At the hybrid DFT (HSE06) level, Li10Hf2MoN8 (space group P21/m) shows a theoretical density of 5.09 g/cc.
According to DFT (r2SCAN), calcium monofluorophosphate (space group P21/m) has a theoretical density of 2.91 g/cc, a decomposition energy ΔE_d (compound minus competing phases) of 47 meV/atom and an atomisation energy per atom of 5.53 eV/atom.
According to DFT (r2SCAN), MgRh2Tl (space group Fm-3m) has a theoretical density of 11.18 g/cc, a decomposition energy ΔE_d (compound minus competing phases) of -19 meV/atom, an atomisation energy per atom of 3.96 eV/atom and a D(E_F) of 0.36 per eV per atom.
According to DFT (r2SCAN), Ba2BiScO6 (space group Fm-3m) has a theoretical density of 7.04 g/cc, a decomposition energy ΔE_d (compound minus competing phases) of -98 meV/atom and an atomisation energy per atom of 5.42 eV/atom.
At the DFT (r2SCAN) level, KB5C (space group Pmc21) shows a theoretical density of 2.49 g/cc and an atomisation energy per atom of 5.81 eV/atom.
According to DFT (r2SCAN), Nb2ZnC (space group P63/mmc) has a theoretical density of 7.52 g/cc, a decomposition energy ΔE_d (compound minus competing phases) of 81 meV/atom, an atomisation energy per atom of 5.92 eV/atom and a D(E_F) of 0.30 per eV per atom.
According to DFT (r2SCAN), Ta2CN (space group R-3m) has a theoretical density of 14.68 g/cc, a decomposition energy ΔE_d (compound minus competing phases) of 121 meV/atom, an atomisation energy per atom of 7.98 eV/atom and a D(E_F) of 0.25 per eV per atom.
At the r2SCAN+rVV10 level, elpasolite Cs2NaLaCl6 (space group Fm-3m) shows a theoretical density of 3.29 g/cc, a decomposition energy ΔE_d (compound minus competing phases) of 17 meV/atom and an atomisation energy per atom of 4.01 eV/atom. Experiment gives Cs2NaLaCl6 (elpasolite, Fm-3m) a density of 3.26 g/cm³ (single crystal, Ce-doped).
At the r2SCAN+rVV10 level, Na4In2H (space group Pmmn) shows a theoretical density of 3.11 g/cc, an atomisation energy per atom of 1.85 eV/atom and a D(E_F) of 0.415 per eV per atom.
According to r2SCAN+rVV10, LiYCSe (space group C2/m) has a theoretical density of 4.43 g/cc, a decomposition energy ΔE_d (compound minus competing phases) of 9 meV/atom, an atomisation energy per atom of 5.34 eV/atom and a D(E_F) of 0.23 per eV per atom.
At the r2SCAN+rVV10 level, lead(II) iodide (space group Pnma) shows a theoretical density of 6.68 g/cc, a decomposition energy ΔE_d (compound minus competing phases) of 40 meV/atom and an atomisation energy per atom of 2.70 eV/atom. Experimentally, PbI2 (P-3m1) has a density of 6.16 g/cm³ (specific gravity) and a cohesive energy of 2.02 eV per atom (heats of formation).
At the DFT (r2SCAN) level, CuMgF5 (space group C2/c) shows a theoretical density of 3.50 g/cc, a decomposition energy ΔE_d (compound minus competing phases) of 107 meV/atom and an atomisation energy per atom of 3.91 eV/atom.
At the DFT (r2SCAN) level, Th2C (space group Fd-3m) shows a theoretical density of 10.53 g/cc, a decomposition energy ΔE_d (compound minus competing phases) of 44 meV/atom, an atomisation energy per atom of 6.75 eV/atom and a D(E_F) of 0.84 per eV per atom.
According to r2SCAN+rVV10, La2BrF7 (space group Cm) has a theoretical density of 5.31 g/cc and an atomisation energy per atom of 5.26 eV/atom.
At the DFT (r2SCAN) level, Sb4O5Br2 (space group P21/c) shows a theoretical density of 5.18 g/cc, a decomposition energy ΔE_d (compound minus competing phases) of -9 meV/atom and an atomisation energy per atom of 3.73 eV/atom.
At the DFT-PBEsol level, La4Sb3 (space group I-43d) shows a theoretical density of 6.99 g/cc and a D(E_F) of 1.12 per eV per atom.